## titanium vanadium osmium carbide (TiV3Os3C2) [P63mc]
DFT (r2SCAN) results
atomic volume: 12 A^3/atom

## rhombohedral LaAlO3(0001)/TiO2(101) [P42/mnm] interface
r2SCAN+rVV10 with HSE06 band edges results
valence band step from TiO2 to LaAlO3: -0.629 eV
conduction band step from TiO2 to LaAlO3: 1.24 eV

## Ta2O5(111) with a hexagonal CdS(11-20) overlayer
r2SCAN+rVV10 results
interface separation energy: 0.668 J m-2
shortest interfacial contact distance: 2.20 Å
interfacial dipole energy: -0.152 eV

## F-43m CuI(110) on R-3m RbYS2(10-14)
r2SCAN+rVV10 with HSE06 band edges results
valence band step from RbYS2 to CuI: 1.37 eV
conduction band step from RbYS2 to CuI: 0.705 eV

## Ta3N5(110) with a trigonal GeO2(10-10) overlayer
r2SCAN+rVV10 results
interface separation energy: 2.18 J m-2
shortest interfacial contact distance: 1.82 Å
interfacial dipole energy: 0.820 eV

## Na2Se(111)/SrCl2(111) interface
r2SCAN+rVV10 with HSE06 band edges results
valence band step from SrCl2 to Na2Se: 2.27 eV
conduction band step from SrCl2 to Na2Se: -1.43 eV

## Pnma SrHfO3(010) on Cmc21 SrBi2Ta2O9(100)
r2SCAN+rVV10 results
shortest interfacial contact distance: 2.14 Å
interfacial dipole energy: -1.10 eV

## MoSe2(0001)/Ca2SnO4(010) interface
r2SCAN+rVV10 with HSE06 band edges results
valence band step from Ca2SnO4 to MoSe2: 1.44 eV
conduction band step from Ca2SnO4 to MoSe2: -1.64 eV

## tantalum nickel phosphide (Ta4NiP) [P4/mcc]
DFT (r2SCAN) results
density ρ: 14.60 g/cm^3
ΔE vs. competing phases: 129 meV per atom
energy of cohesion: 7.15 eV atom⁻¹
total density of states (TDOS) at EF: 0.65 per eV per atom

## intermetallic Fe11Co7Al2 [P4/mmm]
DFT (r2SCAN) results
atomic volume: 12 A^3/atom

## Cmcm CaSO4(001) on F-43m GaP(110)
r2SCAN+rVV10 results
interface separation energy: 0.189 J m-2
shortest interfacial contact distance: 2.82 Å
interfacial dipole energy: -0.0183 eV

## NaI(100) with a Li3Sb(100) overlayer
r2SCAN+rVV10 results
interface separation energy: 0.508 J m-2
shortest interfacial contact distance: 2.97 Å
interfacial dipole energy: 0.233 eV

## ZnTe(110) with a KYS2(10-14) overlayer
r2SCAN+rVV10 results
interface separation energy: 0.390 J m-2
shortest interfacial contact distance: 2.38 Å
interfacial dipole energy: -1.18 eV

## AlSb(100) with a NiSb2(101) overlayer, fit 2
r2SCAN+rVV10 results
remark: this method failed a lab check: work of separation
interface separation energy: 1.10 J m-2

## MgO(100) with a Cd(0001) overlayer
r2SCAN+rVV10 results
shortest interfacial contact distance: 2.75 Å
interfacial dipole energy: 0.749 eV

## PrOI(001) with a SrF2(111) overlayer
r2SCAN+rVV10 results
interface separation energy: 0.190 J m-2
shortest interfacial contact distance: 3.26 Å
interfacial dipole energy: 0.125 eV

## CaO2(001) with a WSe2(0001) overlayer
r2SCAN+rVV10 results
interface separation energy: 0.370 J m-2
shortest interfacial contact distance: 2.92 Å
interfacial dipole energy: 0.186 eV

## ZnSe(110)/As2Te3(201) interface
r2SCAN+rVV10 with HSE06 band edges results
valence band step from As2Te3 to ZnSe: -0.852 eV
conduction band step from As2Te3 to ZnSe: 0.825 eV

## ZnTe/Zn0.1875Cd0.8125Se on InP(001)
HSE06 + spin-orbit coupling results
conduction band step from ZnTe to Zn0.1875Cd0.8125Se: -1.51 eV
valence band step from Zn0.1875Cd0.8125Se to ZnTe: 0.944 eV
calculated bandgap of ZnTe: 2.02 eV
calculated bandgap of Zn0.1875Cd0.8125Se: 1.46 eV

## LiZnBe5BO8 [P-42m], (111) surface plane
DFT (r2SCAN) results
remark: may be polar
surface energy: 2.1 J m-2

## I-42d SiO2(110) on I-42d CuInS2(101)
r2SCAN+rVV10 with HSE06 band edges results
valence band step from CuInS2 to SiO2: -3.72 eV
conduction band step from CuInS2 to SiO2: 2.91 eV

## HgCdTe2(001) [zincblende (100)] with a KBr(100) overlayer
r2SCAN+rVV10 results
interface separation energy: 0.261 J m-2
shortest interfacial contact distance: 3.53 Å
interfacial dipole energy: -0.763 eV

## IrNi on amorphous HfO2
r2SCAN with HSE06 band edges results
remark: a learned potential made the glass; doubtful
hole barrier height: 3.29 eV

## In0.9375Ga0.0625As/In0.5625Al0.4375As on GaSb(001)
HSE06 + spin-orbit coupling results
conduction band step from In0.9375Ga0.0625As to In0.5625Al0.4375As: 0.548 eV
valence band step from In0.5625Al0.4375As to In0.9375Ga0.0625As: 0.0982 eV
calculated bandgap of In0.9375Ga0.0625As: 0.241 eV
calculated bandgap of In0.5625Al0.4375As: 0.887 eV

## YB4(001) with a Ta(100) overlayer, fit 2
r2SCAN+rVV10 results
interface separation energy: 5.47 J m-2
shortest interfacial contact distance: 2.18 Å
ΔΦ (Ta relative to YB4): -0.812 eV

## CrB-type MnB
DFT (r2SCAN) results
calculated energy gap: 0.0 eV
experiment: MnB (Pnma): band gap 0 eV (a metal, no gap)

## AlGaAs2(001) [zincblende (100)] with a ZnSb(100) overlayer
r2SCAN+rVV10 results
interface separation energy: 0.710 J m-2
shortest interfacial contact distance: 2.39 Å
interfacial dipole energy: 0.434 eV

## 1T'-MoTe2(001) contact to AlGaN2(010) [wurtzite (10-10)]
r2SCAN+rVV10 with HSE06 band edges results
remark: this method failed a lab check: a barrier's change between two metals on one substrate
electron barrier height: 2.41 eV
hole barrier height: 1.98 eV

## SiO2(100) [P41212]/Si(111) interface, fit 2
r2SCAN+rVV10 with HSE06 band edges results
valence band step from Si to SiO2: -3.68 eV
conduction band step from Si to SiO2: 2.76 eV
experiment: the interface of Si with SiO2 (amorphous): conduction band offset 3.2 eV (SiO2's edge is the higher, film, approximate electron tunnelling barrier height); the interface of SiO2 with Si: valence band offset 4.8 eV (Si's edge is the higher)

## tetragonal HfO2(100) with a Si(100) overlayer, fit 2
r2SCAN+rVV10 results
interface separation energy: 1.57 J m-2
shortest interfacial contact distance: 1.66 Å
interfacial dipole energy: 1.91 eV

## Y2(O2)3 [R-3c]
DFT (r2SCAN) results
bulk modulus B: 132 GPa

## Cd3GeO5 [P21], (101) surface plane
DFT (r2SCAN) results
surface energy: 0.9 J m-2